ScNb$_2$Si$_2$ (space group P4/mbm) was studied in SevenNet-l3i5 (machine-learned potential) (remark: without LO-TO splitting), where its highest optical phonon frequency at Γ equals 420 cm⁻¹. Within DFT (PBEsol), the Y$_2$ScAu (010) surface (space group Imm2) (7.6-Å-thick slab) is found to have a DOS near E$_F$ (about ±0.2 eV) of 1.713 states/eV per atom.